DFT results

| compound | symmetry | theory | result |
|---|---|---|---|
| Sr-Pd-Ga-Al compound SrPdGaAl | R3m, rhombohedral | r2SCAN | calculated energy gap 0.00 eV |
| AgIn2S4 | Fd-3m | r2SCAN | perceptual lightness L* 41; CIELAB red-green coordinate a* 0.00; CIELAB b* (+ yellow, − blue) -12; C* 12 |
| magnesium rhodium tin phosphide (Mg<sub>2</sub>Rh<sub>5</sub>SnP<sub>2</sub>) | P4/mbm, tetragonal | r2SCAN | imaginary part of the interband dielectric function at 3 eV 12; imaginary part of the interband dielectric function at 5 eV 8.3 |
| monoclinic K<sub>3</sub>Fe(CN)<sub>6</sub> | - | r²SCAN shifted to the HSE06 gap | direct optical absorption onset E<sub>onset</sub> at 1 μm⁻¹ 3.21 eV; calculated optical absorption onset relative to E<sub>g</sub> 0.09 eV; direct optical absorption onset E<sub>onset</sub> at 10 μm⁻¹ 4.77 eV; optical absorption coefficient for vertical transitions at a wavelength of 589 nm 0.00 per μm; theoretical maximum power conversion efficiency of a 0.5 μm thick solar cell from direct absorption 0.7 % |
| rubidium potassium uranium telluride (Rb<sub>2</sub>KUTe<sub>4</sub>) | P2/m, monoclinic | r²SCAN+rVV10 | magnitude of m<sub>s</sub>(U) with SOC 1.55 μ_B |
| TiTa4S8 | P63/mmc | r2SCAN | heat of formation -1.38 eV per atom |
| Ca<sub>2</sub>VO<sub>4</sub>Cl | Pbcm, orthorhombic | r2SCAN | elastic stiffness constant C<sub>11</sub> 105 GPa; elastic stiffness constant C<sub>12</sub> 39.3 GPa; elastic stiffness constant C<sub>13</sub> 20.1 GPa; elastic stiffness constant C<sub>22</sub> 153 GPa; elastic stiffness constant C<sub>23</sub> 44.1 GPa; elastic stiffness constant C<sub>33</sub> 129 GPa |
| Ti<sub>2</sub>CoPdCu<sub>2</sub>Al<sub>2</sub> | P-4m2, tetragonal | r2SCAN | calculated energy gap 0.00 eV |
| thallium strontium fluoride (TlSrF<sub>5</sub>) | C2/c, monoclinic | r2SCAN | m<sub>e</sub>* 0.78 m_e |
| Cr-Rh-Al compound CrRh<sub>2</sub>Al<sub>8</sub> | Immm, orthorhombic | r2SCAN | electric field gradient V<sub>zz</sub> at Cr -2.46 ×10²¹ V/m²; η<sub>Q</sub>(Cr) 0.33; absolute value of eQV_zz/h at the chromium nucleus 8.94 MHz; Cr NQR frequency ν<sub>NQR</sub> (highest line) 4.55 MHz; electric field gradient V<sub>zz</sub> at Rh -6.44 ×10²¹ V/m²; η<sub>Q</sub>(Rh) 0.68 |
| CrGeTe<sub>3</sub> | R-3, rhombohedral | r²SCAN+rVV10 | hole effective mass m<sub>h</sub>* in the (001) plane 0.44 m_e; hole effective mass along the c axis 5.6 m_e |
| C<sub>4</sub>H<sub>9</sub>B<sub>5</sub>La<sub>2</sub>O<sub>15</sub> | Cc, monoclinic | r²SCAN + SOC | electronic band gap at the r2SCAN+SOC level 5.15 eV |